r²SCAN ΔSCF on r²SCAN+rVV10 geometries gives a surface As atom (bonded to 3 Ga, and to Mg of the adsorbate; 0.2 Å below the adsorbate-free surface's top heavy atom) beside intact adsorbed MgCp2 on pristine GaAs (110) facet (θ = 0.74 nm⁻²) (remark: its lab check passed, but had no case like this; partly dissociated, with a bond stretched by over 18%; its calibration, in a metal, may not carry over) an As 3d5/2 binding energy (referenced to the vacuum level of the adsorbate-free surface, calibrated to one measured line) of 45.51 eV.
r²SCAN gives Ti on Hf's site next to interstitial H in HfO2 [Pca21] (in its lowest form at each charge) (remark: not checked against measurements) an Ω_rel at q = 0 of -0.3 Å³.
GGA-PBEsol predicts that an individual Co adatom on Rh(111) in the presence of 0.25 ML of coadsorbed Cl (remark: the added element's arrangement is assumed) has a nearest-neighbour distance to Cl at the preferred adsorption site of 2.14 Å, an adatom height at the lowest-energy site, relative to the outermost atom of the clean surface of 0.06 Å, a Bader charge at the preferred adsorption site of 0.63 e and an adatom local spin magnetic moment, magnitude, by Hirshfeld analysis at the energetically most favourable site of 1.74 μB.
GGA-PBEsol gives the band of the antisymmetric Si-C stretch of CH3 bonded to Si (mixed with the rock of CH3 bonded to Si; 2 modes per cell) at the reacting site after the step Si-H* + SiMe3(NMe2) → Si-SiMe3* + HNMe2 on Si(111), with one H on each top Si atom (1.2 nm² cell) (remark: the product may have lower forms) an ω_harm (intensity-weighted mean) of 669 1/cm.
rev-vdW-DF2 predicts that Mo(NH₂)(PF₃)₄/β-Mo₂N(001) (mixed Mo/N termination) (remark: some starts fell apart, so it may be short-lived) has a q_ads (Bader) of -1.31 e, an adsorption-induced work function change at a coverage of one adsorbate per 1.62 nm² of 0.77 eV and a maximum harmonic vibrational wavenumber of the adsorbate of 3430 1/cm.
r²SCAN+SOC predicts that Sn₅Li₂ [P4/mbm] (r²SCAN geometry) has a ballistic conductance per unit area across the (001) plane of 0.625 ×10¹⁵ S/m², a ballistic conductance per unit area across the (100) plane of 0.633 ×10¹⁵ S/m², a ballistic conductance per unit area across the (110) plane of 0.579 ×10¹⁵ S/m², a ballistic conductance per unit area across the (101) plane of 0.646 ×10¹⁵ S/m² and a ballistic conductance per unit area across the (111) plane of 0.665 ×10¹⁵ S/m².
HSE06 on r²SCAN geometries predicts that a Zn atom (bonded to 4 O; 3.54 Å from the defect) at an O vacancy (charge +2; the missing O was bonded to 2 Ga and 1 Zn; nearest metals Ga at 2.3 Å, Zn at 2.3 Å, Ga at 2.4 Å, Ga at 3.1 Å and Ga at 3.4 Å) in a-Ga-Zn-O (cation ratio Ga:Zn = 2:1) (remark: such values missed their lab check; a learned potential made the glass) has a ⁶⁷Zn quadrupole coupling constant (C_Q) of -22.8 MHz.
r²SCAN predicts that a free-standing 0.73 nm thick (100) film of PtAl [P213] (6 atomic layers, both faces Al/Pt-terminated and cut 0.92 Å above the next Al/Pt layer, with 4.2 F atoms/nm² adsorbed in an ordered layer on the top face) has an electronic density of states D(EF) per atom of the conducting material of 0.244 states/(eV atom).
ωB97X-D3(BJ) predicts that BCl(NH₂)₂ + NH₃ → B(NH₂)₃ + HCl (gas-phase protonolysis) has an entropy of reaction at 298 K and 1 bar of 12.3 J/(mol K) and a ΔZPE_rxn of -10.5 kJ/mol.
HSE06 on r²SCAN+rVV10 geometries gives Pca2₁ HfO₂ with 6.25% La on cation sites, compensated by vacancies on 1.56% of O sites ((001) epitaxial film, biaxial strain of +1%, alloy modelled by one Hf₃₀La₂O₆₃ SQS, spatially uniform switching by oxygen transit through the metal planes, via Pbcm) a calculated bandgap energy (at the transition state) of 4.94 eV.
DD-PBE0 on HSE06 geometries predicts that Pd_Sn in tetragonal rutile SnO₂ (charge +1, spin 1/2, about C2v symmetry, nucleus: O with 1 Pd at 1.95 Å and 2 Sn at 2.10 Å, 3.9 Å from the atom with the most spin) has a ¹⁷O A_iso of -0.77 MHz, an anisotropic part b of the ¹⁷O hyperfine interaction (A∥ = a_iso + 2b) of -9.33 MHz and a local spin population from Voronoi analysis of 0.037 electrons.
r²SCAN gives Mg on Nb's site in Nb2N [P-31m] (remark: not checked against measurements) a Mg impurity formation energy, referenced to bulk Mg and bulk Nb of 1.14 eV.
HSE predicts that F_Sb in ordered AlSb₀.₁₂₅As₀.₈₇₅ [F-43m] (alloy with ordered site occupancies) has a (0/+2) level relative to the valence band maximum of 0.63 eV and a (0/+2) level's depth below the conduction band minimum of 1.03 eV.
HISS predicts that interstitial O near the SiO₂/Si₀.₇₅Ge₀.₂₅(110) interface, with the Si₀.₇₅Ge₀.₂₅ strained to Si (1.8 Å into Si₀.₇₅Ge₀.₂₅ from interface 1, Si coordination 2 (charge 0) and 2 (charge -2)) (remark: one site in one model; shallow levels aren't counted) has a stable charge state q for EF anywhere in the Si₀.₇₅Ge₀.₂₅ band gap of 0.00 e.
transition-state theory on HSE06-D3(BJ)//r²SCAN+rVV10 with a CCSD(T) cluster correction predicts that the reaction O-SiH3* + iPrOH → O-SiH2(OiPr)* + H2 (co-reactant's ligand exchange; following O-H* + SiH3(NiPr2) → O-SiH3* + HNiPr2; the grafted Si is bonded to one O of the surface) on α-cristobalite SiO₂(101) surface with 4.9 single silanol groups/nm² (simulation box cross-sectional area: 1.63 nm2) (remark: r2SCAN+rVV10 missed its lab check on barriers; a higher saddle may lie on the way) has a log10 of the number of barrier crossings per second per free site from the gas at 1 Torr and 100 °C of -10.2, a log10 of the number of barrier crossings per second per free site from the gas at 1 Torr and 200 °C of -8.2, a log10 of the number of barrier crossings per second per free site from the gas at 1 Torr and 300 °C of -6.9, a log10 of the number of barrier crossings per second per free site from the gas at 1 Torr and 400 °C of -6.0, a log10 of the rate constant (s⁻¹) for reaction from the adsorbed state at 100 °C of -9.0 and a log10 of the rate constant (s⁻¹) for reaction from the adsorbed state at 200 °C of -4.8.
r²SCAN molecular dynamics predicts that the recoil ejection of GaCl from the surface of rearranged form of amorphous InGaZnO4 with OH, then modified (added HCl: 1.7 per nm²) (kick along the outward normal to the group GaCl as a whole, which has 3 Ga-O bonds to the surface and whose Ga lies 1.71 Å below the highest atom, 1.16 nm² cell at 0 K, one trajectory after a recoil of 9.045 eV, the departing fragment being the kicked atoms with any ligands that hung on them, less any that have broken away) (remark: may be off, as the trajectory didn't conserve energy well; a learned potential made the glass) has a rise of the leaving fragment at t = 13.3 fs of 0.53 Å, a rise of the leaving fragment at t = 26.8 fs of 1.00 Å, a rise of the leaving fragment at t = 44.8 fs of 1.51 Å, a rise of the leaving fragment at t = 68.8 fs of 2.02 Å, a rise of the leaving fragment at t = 100.3 fs of 2.51 Å and a rise of the leaving fragment at t = 139.3 fs of 3.02 Å.
ωB97X-D3(BJ) predicts that the gas-phase oxidative addition Ru(cymene) + HBr → RuH(cymene)Br (cymene: p-cymene) has a Hirshfeld charge on Ru in the product of 0.29 e.
HSE06 ΔSCF on r²SCAN+rVV10 geometries predicts that an O atom (bonded to C, and to Zr of the surface; one of 2 alike) of intact adsorbed CO2 on bare, unpassivated (-111) surface of the monoclinic polymorph of ZrO₂ (θ = 0.75 nm⁻²) (remark: its lab check passed, but had no case like this) has an O 1s binding energy (referenced to the vacuum level of the adsorbate-free surface, calibrated to one measured line) of 536.47 eV and an O 1s core-level shift with respect to the substrate line of 1.29 eV.
r²SCAN gives N on O's site next to Si on Hf's site in HfZrO4 [Pc] (polar orthorhombic phase, Hf and Zr in alternate (001) planes, charge +2, at a 4-fold site of O, C1 symmetry, atom: the defect's Si, with 3 O and 1 N as neighbours) a largest eigenvalue of the on-site force-constant matrix (all other atoms held fixed) of 45.4 eV/Å², a second-largest eigenvalue of the single-atom Hessian (all other atoms frozen) of 35.1 eV/Å² and an on-site force constant along the softest direction (all other atoms fixed) of 28.2 eV/Å².
r²SCAN with half a core hole gives an O atom (neighbours Zn at 1.91 Å (which has 4 O), Zn at 1.92 Å (4 O), Zn at 1.99 Å (5 O), Zn at 2.05 Å (4 O)) in a-Ga-Zn-O (cation ratio Ga:Zn = 1:5) (undefected host, quenched structure no. 6, broadening width 1 eV, energies corrected to reproduce the experimental peak in ZnO) (remark: not checked against measurements; a learned potential made the glass) a cross section at the 1st of 3 maxima in the O K-edge NEXAFS spectrum of 0.99 Mb, a cross section at the 2nd of 3 maxima in the O K-edge NEXAFS of 0.80 Mb and a photoabsorption cross-section σ at the 3rd of 3 O K-edge peaks of 0.58 Mb.
r²SCAN + one-dimensional multiphonon theory with HSE06 coupling gives Au_Si in beta-SiC (spin-polarized, total moment 3 μB at charge state 0 and 2 μB at charge state -1) (remark: the spin is unsure; from an extrapolated curve; such values missed their lab check badly, and real capture can be far faster) a σn (direct multiphonon, 300 K, q = 0) of 2.5e-15 cm².
r²SCAN ΔSCF gives an In atom (neighbours O at 2.17, 2.18, 2.18, 2.20, 2.22 and 2.29 Å; nearest metal Zn at 3.15 Å) in amorphous In-Zn oxide (In:Zn = 1:5) (defect-free, quenched sample 4) (remark: not checked against measurements; a learned potential made the glass) an In 3d binding energy relative to the average for indium in the defect-free film of -0.26 eV.
ωB97M-V/SMD//B3LYP-D4 predicts that the aqueous cleavage of the Si-C bond of SiF3-CH=CH2 (a cluster model of a low-k film, as made or after a plasma) by acid hydrolysis with H3O⁺ (3 further explicit waters, etchant at 1 mol/L, associative path) (remark: this method missed its lab check; no saddle was found, so a constrained structure stands in for it; in ωB97M-V/SMD it lies below a neighboring minimum, so is no barrier from that side; probably too high, as the hydronium must stay beside the bond) has a ΔG_TS1 relative to the sum of the isolated reactants (Si–O bond making, T = 25 °C) of 53.1 kJ/mol.
r²SCAN on HSE06 geometries gives Li on Ga's site next to a vacancy of N in wurtzite GaN [P63mc] (charge 0, spin 1/2, about Cs symmetry, nucleus: Ga with 4 N at 1.93 to 1.98 Å, 3.09 Å from the atom with the most spin, mean of 2 alike) (remark: this charge is never the stable one) a ⁶⁹Ga quadrupole coupling constant of 10.4 MHz and a local spin population from Voronoi analysis of 0.005 electrons.
r²SCAN predicts that diffusion of interstitial zinc in α-CaF₂ (path: the lowest for long-range travel, charge +2) (remark: a rival form or path lies close; not checked against measurements) has a lowest principal component of the activation elastic dipole tensor, transition state minus the orientation average of the ground state (positive if the crystal expands) of 3.1 eV, a ΔP2 (ΔP1 ≤ ΔP2 ≤ ΔP3), principal values of the saddle-point elastic dipole minus the orientation-averaged ground-state dipole, positive = expansive of 8.1 eV and a maximum eigenvalue of the elastic dipole difference P_saddle − ⟨Pgs⟩, with ⟨ ⟩ the average over orientations (positive = expansive) of 8.7 eV.
HSE06-D3(BJ) on r²SCAN+rVV10 geometries predicts that WSSe bilayer in the midpoint stacking of AbA BcB and AbA CaC, layers S-W-Se (lower) and Se-W-S (upper) counted from the bottom (biaxially strained by -4%, stacking written from the bottom layer up, anion sites capitalized) (remark: not checked against measurements; sensitive to the layer spacing, which this method didn't relax) has a ΔE relative to AbA BcB stacking of 22.66 meV per unit cell.
LAK on r²SCAN geometries gives an In atom (bonded to 5 O; 3.76 Å from the defect) at an O vacancy with one H 3.0 Å away (charge -1; as H on metal; the missing O was bonded to 1 In and 3 Zn; the metals nearest to the vacant site are Zn at 1.4 Å, Zn at 1.5 Å, In at 2.1 Å, Zn at 2.5 Å and Zn at 3.2 Å) in a-In-Zn-O (cation ratio In:Zn = 1:3) (remark: such values missed their lab check, which had only other elements; a learned potential made the glass; it may ionize in a larger cell; metals trap two of the electrons, and in HSE06 such forms are almost never as stable as charge +1; the sign means little, as η is near 1) a ¹¹⁵In nuclear quadrupole coupling constant (C_Q) of 133 MHz.
optB88-vdW//rev-vdW-DF2 gives the surface reaction Mo(C₆H₆)(CO)₃* → Mo(cyclo[CCHCHCHCHCH])(CO)₃* + H* on Mo(110) with a preadsorbed CO coverage of 9.1 per nm² (slab area 1.75 × 10⁻¹⁴ cm² per cell) (remark: the same calculation in rev-vdW-DF2 missed its lab check on clean surfaces' barriers; the barrier may be too high, as the path starts above the reactants' lowest state; it binds differently on the clean surface) a transition-state destabilization relative to the clean surface, both energies referenced to the gas (positive = less stable) of 2.16 eV.
r²SCAN+rVV10//rev-vdW-DF2 gives SiH₃ adsorbed on Si-terminated MnP-type RhSi(011) (axes b < a < c) precovered with 20.2 Rh per nm² (slab area 1.58 × 10⁻¹⁴ cm² per cell) (remark: the same calculation in rev-vdW-DF2 missed its lab check on clean surfaces) a formation energy ΔEf with respect to gaseous SiH₄ and H₂ of -2.96 eV.
harmonic transition-state theory on optB88-vdW//rev-vdW-DF2 gives the reaction Al(dmap)I* → AlI* + dmap* on Al-terminated NiAl(100) (dmap: 1-dimethylamino-2-propoxide) (remark: the same calculation in rev-vdW-DF2 missed its lab check on barriers; the barrier may be far too high, as the path may not begin at the reactant's lowest pose; DFT didn't follow the whole path) a log10 of the rate constant of the forward reaction in s⁻¹ at 200 °C of 5.4, a log10 of the rate constant of the forward reaction in s⁻¹ at 300 °C of 6.6, a log10 of the rate constant of the forward reaction in s⁻¹ at 400 °C of 7.5 and a base-10 logarithm of the per-site reverse rate constant in s⁻¹ at 300 °C and unit coverages of 5.1.
r²SCAN-D4//ωB97X-D3(BJ) gives the pre-reactive complex for gas-phase ligand exchange between IrCl₃ and Al(C₂H₅)₃ to form Ir(C₂H₅)Cl₂ and Al(C₂H₅)₂Cl (total spin 1) (remark: not checked against measurements; strong spin-orbit coupling is left out) an enthalpy at 298 K with respect to the infinitely separated reactants of -102.3 kJ/mol.
r²SCAN predicts that a Ga atom (bonded to 5 O; 3.36 Å from the defect) (the lower in coupling of 2 such) at an O vacancy holding one H (charge -1; as H on metal; the missing O was bonded to 2 In and 2 Ga; nearest metals In at 1.8 Å, Ga at 2.0 Å, In at 2.1 Å, Ga at 2.5 Å and Ga at 3.7 Å) in a-In-Ga-O (cation ratio In:Ga = 1:2) (remark: such values missed their lab check; a learned potential made the glass; metals trap two of the electrons, and in HSE06 such forms are almost never as stable as charge +1) has a gallium-71 quadrupolar coupling C_Q of -14.4 MHz and an asymmetry parameter η of the electric field gradient tensor of 0.50.